We ran r2SCAN meta-GGA on Mn2Pd5Sn [Pbam, No. 55] and found that its V/N is 15.6 Å³ per atom.
We ran r2SCAN meta-GGA on La4IrCu2Si3HI [P3m1, No. 156] and found that its V/N is 22.3 Å³ per atom.
We ran DFT (PBEsol) on Ti4C3N [Pm-3m, No. 221] and found that its V/N is 9.7 Å³ per atom.
When B4AsP3 [Pmn21, No. 31] is calculated with r2SCAN meta-GGA, the V/N is 12.1 Å³ per atom.